Calculated properties

formula  method  remark  n-type Schottky barrier height [eV]  p-type Schottky barrier height [eV]
NbSi2/InGaP2(110) Schottky contact  r2SCAN with HSE06 band edges  this method failed a lab check: a barrier's change between two contacts on one III–V crystal; this method failed a lab check: a barrier's change between two nitrides or other such compounds on Si or Ge  0.85  0.88